According to r²SCAN+rVV10, Cs3NpSn2Te6 (No. 12) has a band centre from the Fermi level (filled shells, Sn 5s) of -5.81 eV, an electrons per atom (filled shells, Sn 5p) of 1.9, an electrons per atom (filled shells, Te 5s) of 1.8, a band centre from the Fermi level (filled shells, Te 5s) of -10.56 eV, an electrons per atom (filled shells, Te 5p) of 4.6 and a band centre from the Fermi level (filled shells, Te 5p) of -1.89 eV.

At the r²SCAN level, BaSr4Al5Sn (P-6m2) shows a resistivity times mean free path along worst axis of 36.6 ×10⁻¹⁶ Ω m².

At the r²SCAN level, Ba2Mg4AgSn3 (No. 115) shows a colour CIELAB (L*) of 72, a colour CIELAB (a*) of 1, a colour CIELAB (b*) of -7 and a colour CIELAB (C*) of 7.

At the r²SCAN+U level, BaCuOsO5 (No. 15) shows a states at the Fermi level per eV per atom of its element (Ba 5d) of 0.038, a states at the Fermi level per eV per atom of its element (Cu 3d) of 0.15, a states at the Fermi level per eV per atom of its element (Os 5d) of 0.70 and a states at the Fermi level per eV per atom of its element (O 2p) of 0.15.

At the r²SCAN level, LaRhPtGa2 (No. 129) shows a states at the Fermi level of 0.75 per eV per atom.

At the r²SCAN shifted to the HSE06 gap level, KEu(SO4)2 (P-3m1) shows an onset of direct absorption at 1 per μm of 2.87 eV, a calculated onset above band gap of 0.03 eV, an onset of direct absorption at 10 per μm of 2.93 eV, a direct absorption at 589 nm of 0.00 per μm and an efficiency of an ideal solar cell 0.5 μm thick by direct absorption of 6.0 %.

At the r²SCAN level, NdIrSi (No. 198) shows a mean Bader charge (Nd) of 1.62 e, a mean Bader charge (Ir) of -2.48 e and a mean Bader charge (Si) of 0.86 e.

At the r²SCAN level, CaCu2Zn5 (No. 71) shows a mean Bader charge (Ca) of 1.40 e, a mean Bader charge (Cu) of -0.56 e and a mean Bader charge (Zn) of -0.06 e.